According to r2SCAN meta-GGA, cubic Ta (tantalum metal) (No. 229) (equitriaxial tensile stress state) has a lowest phonon frequency (over a small supercell's wavevectors without the translations, negative if imaginary, at 4% mean linear strain) of 1.46 THz and a lowest phonon frequency (over a small supercell's wavevectors without the translations, negative if imaginary, at 6% mean linear strain) of 0.58 THz.

At the r2SCAN meta-GGA level, cubic W (tungsten) (No. 229) (under uniaxial strain perpendicular to (110), in-plane lattice parameters fixed) shows a lowest phonon frequency (over a small supercell's wavevectors without the translations, negative if imaginary, at 15% tensile strain) of 1.99 THz and a lowest phonon frequency (over a small supercell's wavevectors without the translations, negative if imaginary, at 21% tensile strain) of 0.69 THz.

According to r2SCAN meta-GGA, cubic Al (aluminum) (No. 225) (pure shear stress on the (111) plane in the [11-2] direction) has a lowest phonon frequency (over a small supercell's wavevectors without the translations, negative if imaginary, at 10.5% shear strain) of 2.63 THz and a lowest phonon frequency (over a small supercell's wavevectors without the translations, negative if imaginary, at 14% shear strain) of 1.25 THz.

According to r2SCAN meta-GGA, trigonal SiO2 (silicon dioxide) (No. 152) (α-quartz phase, tensile loading in the [0001] direction, remaining stresses relaxed to zero) has a lowest phonon frequency (over a small supercell's wavevectors without the translations, negative if imaginary, at 30% tensile strain) of 2.27 THz, a lowest phonon frequency (over a small supercell's wavevectors without the translations, negative if imaginary, at 42.5% tensile strain) of 2.28 THz and a lowest phonon frequency (over a small supercell's wavevectors without the translations, negative if imaginary, at 45% tensile strain) of 2.13 THz.

At the r2SCAN meta-GGA level, hexagonal ZnO (zinc(II) oxide) (No. 186) (wurtzite phase, under pure shear stress on the (11-22) plane in the [-1-123] direction) shows a lowest phonon frequency (over a small supercell's wavevectors without the translations, negative if imaginary, at 21% shear strain) of 1.60 THz.

At the r2SCAN meta-GGA level, cubic TiN (titanium mononitride) (No. 225) (relaxed [100] tensile loading at a fixed hydrostatic pressure of 8 GPa, with the pressurized crystal as the stress and strain reference) (remark: past the first instability in r2SCAN) shows a lowest phonon frequency (over a small supercell's wavevectors without the translations, negative if imaginary, at 10% tensile strain) of -1.86 THz and a lowest phonon frequency (over a small supercell's wavevectors without the translations, negative if imaginary, at 12.5% tensile strain) of -6.44 THz.

According to r2SCAN meta-GGA, GaAs (F-43m) (in uniaxial strain normal to (111), lateral lattice held) (remark: past the first instability in r2SCAN) has a lowest phonon frequency (over a small supercell's wavevectors without the translations, negative if imaginary, at 15% tensile strain) of 1.87 THz.

At the r2SCAN meta-GGA level, cubic C (carbon) (No. 227) (equitriaxial tensile stress state) shows a lowest phonon frequency (over a small supercell's wavevectors without the translations, negative if imaginary, at 14% mean linear strain) of 13.37 THz.

At the r2SCAN meta-GGA level, Cu (Fm-3m) (in tension along [210], other stresses relaxed) shows a lowest phonon frequency (over a small supercell's wavevectors without the translations, negative if imaginary, at 7.5% tensile strain) of 1.59 THz.

At the r2SCAN meta-GGA level, hexagonal GaN (gallium(III) nitride) (No. 186) (wurtzite phase, under pure shear stress on the (11-22) plane in the [11-2-3] direction) shows a lowest phonon frequency (over a small supercell's wavevectors without the translations, negative if imaginary, at 21% shear strain) of 3.35 THz.

According to r2SCAN meta-GGA, InP (F-43m) (in biaxial tension in (100), equal strains in the plane, free along its normal) has a lowest phonon frequency (over a small supercell's wavevectors without the translations, negative if imaginary, at 20% biaxial strain) of 1.35 THz.

According to r2SCAN meta-GGA, hexagonal ZrB2 (zirconium diboride) (No. 191) (AlB2 prototype, fully relaxed shear in the (11-22)[11-2-3] slip system) (remark: past the first instability in r2SCAN) has a lowest phonon frequency (over a small supercell's wavevectors without the translations, negative if imaginary, at 21% shear strain) of 1.89 THz and a lowest phonon frequency (over a small supercell's wavevectors without the translations, negative if imaginary, at 31.5% shear strain) of -8.86 THz.

According to r2SCAN meta-GGA, rhombohedral Al2O3 (aluminium oxide) (No. 167) (corundum structure, equibiaxial tensile strain in the (11-20) plane, out-of-plane stress relaxed) has a lowest phonon frequency (over a small supercell's wavevectors without the translations, negative if imaginary, at 6% biaxial strain) of 5.33 THz and a lowest phonon frequency (over a small supercell's wavevectors without the translations, negative if imaginary, at 8% biaxial strain) of 4.24 THz.

At the r2SCAN meta-GGA level, monoclinic HfO2 (hafnium dioxide) (No. 14) (baddeleyite phase, a < b < c, β = 100°, uniaxial compression along [001], all other stress components relaxed) shows a lowest phonon frequency (over a small supercell's wavevectors without the translations, negative if imaginary, at 16% compressive strain) of 2.93 THz and a lowest phonon frequency (over a small supercell's wavevectors without the translations, negative if imaginary, at 18% compressive strain) of 3.55 THz.

According to r2SCAN meta-GGA, Ir (Fm-3m) (in shear on (001) along [110], other stresses relaxed) (remark: past the first instability in r2SCAN) has a lowest phonon frequency (over a small supercell's wavevectors without the translations, negative if imaginary, at 10.5% shear strain) of -0.65 THz and a lowest phonon frequency (over a small supercell's wavevectors without the translations, negative if imaginary, at 17.5% shear strain) of -3.29 THz.

According to r2SCAN meta-GGA, cubic CoSi2 (cobalt disilicide) (No. 225) (CaF2-type, under uniaxial tensile stress along [100]) (remark: run without spin, though a magnetic state lies lower at the highest stress; past the first instability in r2SCAN) has a lowest phonon frequency (over a small supercell's wavevectors without the translations, negative if imaginary, at 15% tensile strain) of -1.13 THz, a lowest phonon frequency (over a small supercell's wavevectors without the translations, negative if imaginary, at 17.5% tensile strain) of -1.66 THz, a lowest phonon frequency (over a small supercell's wavevectors without the translations, negative if imaginary, at 20% tensile strain) of -1.92 THz, a lowest phonon frequency (over a small supercell's wavevectors without the translations, negative if imaginary, at 30% tensile strain) of -1.48 THz and a lowest phonon frequency (over a small supercell's wavevectors without the translations, negative if imaginary, at 47.5% tensile strain) of -5.57 THz.

According to r2SCAN meta-GGA, Ge (Fd-3m) (in shear on (111) along [1-10], other stresses relaxed) has a lowest phonon frequency (over a small supercell's wavevectors without the translations, negative if imaginary, at 21% shear strain) of 1.98 THz.

At the r2SCAN meta-GGA level, cubic RuAl (ruthenium aluminide) (No. 221) (relaxed [111] tensile loading at a fixed hydrostatic pressure of 4 GPa, with the pressurized crystal as the stress and strain reference) (remark: run without spin, though a magnetic state lies lower at the highest stress) shows a lowest phonon frequency (over a small supercell's wavevectors without the translations, negative if imaginary, at 10% tensile strain) of 2.68 THz and a lowest phonon frequency (over a small supercell's wavevectors without the translations, negative if imaginary, at 12.5% tensile strain) of 1.77 THz.

According to r2SCAN meta-GGA, cubic Nb (niobium metal) (No. 229) (under [100] uniaxial tensile stress) has a lowest phonon frequency (over a small supercell's wavevectors without the translations, negative if imaginary, at 5% tensile strain) of 1.95 THz.

At the DFT (PBEsol) level, cubic Fe (iron) (No. 229) (pure shear stress on the (110) plane in the [1-11] direction) shows a lowest phonon frequency (over a small supercell's wavevectors without the translations, negative if imaginary, at 17.5% shear strain) of 3.86 THz.

At the r2SCAN meta-GGA level, hexagonal SiC (silicon carbide) (No. 186) (polytype 4H, tensile axis [0001], other σ_ij = 0) shows a lowest phonon frequency (over a small supercell's wavevectors without the translations, negative if imaginary, at 12.5% tensile strain) of 5.54 THz.

At the r2SCAN meta-GGA level, cubic CoAl (cobalt aluminide) (No. 221) (under [111] uniaxial tensile stress) (remark: run without spin, though a magnetic state lies lower at the highest stress) shows a lowest phonon frequency (over a small supercell's wavevectors without the translations, negative if imaginary, at 20% tensile strain) of 2.19 THz.

At the r2SCAN meta-GGA level, cubic Si (silicon) (No. 227) (under [221] uniaxial tensile stress) shows a lowest phonon frequency (over a small supercell's wavevectors without the translations, negative if imaginary, at 20% tensile strain) of 3.71 THz.

According to r2SCAN meta-GGA, Rh (Fm-3m) (in compression along [100], other stresses relaxed) has a lowest phonon frequency (over a small supercell's wavevectors without the translations, negative if imaginary, at 8% compressive strain) of 2.16 THz and a lowest phonon frequency (over a small supercell's wavevectors without the translations, negative if imaginary, at 10% compressive strain) of 1.24 THz.

According to r2SCAN meta-GGA, hexagonal Si3N4 (silicon nitride) (No. 176) (β-Si3N4 structure, (11-20)[0001] shear, other stress components relaxed) has a lowest phonon frequency (of the zone-centre optical modes, negative if imaginary, at 26.2% shear strain) of 5.60 THz.

At the r2SCAN meta-GGA level, cubic Mo (molybdenum) (No. 229) (equitriaxial tensile stress state) (remark: past the first instability in r2SCAN) shows a lowest phonon frequency (over a small supercell's wavevectors without the translations, negative if imaginary, at 6% mean linear strain) of -0.42 THz, a lowest phonon frequency (over a small supercell's wavevectors without the translations, negative if imaginary, at 8% mean linear strain) of -2.59 THz and a lowest phonon frequency (over a small supercell's wavevectors without the translations, negative if imaginary, at 12% mean linear strain) of -4.14 THz.

At the r2SCAN meta-GGA level, hexagonal TaN (tantalum mononitride) (No. 187) (WC prototype, fully relaxed shear in the (0001)[2-1-10] slip system) (remark: past the first instability in r2SCAN) shows a lowest phonon frequency (over a small supercell's wavevectors without the translations, negative if imaginary, at 17.5% shear strain) of 2.05 THz, a lowest phonon frequency (over a small supercell's wavevectors without the translations, negative if imaginary, at 21% shear strain) of -3.75 THz and a lowest phonon frequency (over a small supercell's wavevectors without the translations, negative if imaginary, at 24.5% shear strain) of -6.02 THz.

According to r2SCAN meta-GGA, monoclinic Ga2O3 (gallia) (No. 12) (β-Ga2O3 structure, b < c < a, β = 104°, uniaxial compression along [100], all other stress components relaxed) has a lowest phonon frequency (over a small supercell's wavevectors without the translations, negative if imaginary, at 8% compressive strain) of 3.30 THz.

At the r2SCAN meta-GGA level, LiNbO3 (R3c) (LiNbO3-type structure, in shear on (01-12) along [01-1-1], other stresses relaxed) shows a lowest phonon frequency (over a small supercell's wavevectors without the translations, negative if imaginary, at 15.8% shear strain) of 2.94 THz.

According to r2SCAN meta-GGA, tetragonal MoSi2 (molybdenum disilicide) (No. 139) (C11b crystal, shear plane (010), shear direction [100], cell otherwise free to relax) has a lowest phonon frequency (over a small supercell's wavevectors without the translations, negative if imaginary, at 14% shear strain) of 1.42 THz.

According to r2SCAN meta-GGA, cubic NiAl (nickel monoaluminide) (No. 221) (pure shear stress on the (110) plane in the [1-11] direction) has a lowest phonon frequency (over a small supercell's wavevectors without the translations, negative if imaginary, at 28.9% shear strain) of 2.75 THz.

According to r2SCAN meta-GGA, tetragonal WSi2 (tungsten disilicide) (No. 139) (C11b structure, (110)[1-11] shear superimposed on a constant hydrostatic tensile stress of 2 GPa, other stress components relaxed, stress and strain relative to the hydrostatic state) has a lowest phonon frequency (over a small supercell's wavevectors without the translations, negative if imaginary, at 21% shear strain) of 0.29 THz.